{"formula": "NbAl3", "sg": "I4/mmm", "case": "Cu on Nb's site", "xc": "r²SCAN", "partial charge on copper from Bader analysis [e]": -0.73, "magnetic moment on the Cu atom [Bohr magnetons]": 0, "relaxation volume [Å3]": -2.2, "closest Cu-Al contact [Å]": 2.65}
{"formula": "bare, unpassivated (111) Cu2O", "case": "surface Cu atom (bonded to O, and to Cl of the adsorbate; 0.6 Å below the adsorbate-free surface's top heavy atom) beside intact adsorbed SiMe3Cl, at a coverage of 0.81/nm²", "xc": "r²SCAN on r²SCAN+rVV10 geometries", "remark": "another termination may be more stable; the surface is metastable, as it has a lower form; includes a rearrangement of the slab; at best metastable, as a reacted form is lower", "ground-state Bader charge of Cu [e]": 0.49, "final-state partial charge on Cu from Bader analysis, including the charge of the core hole [e]": 1.04}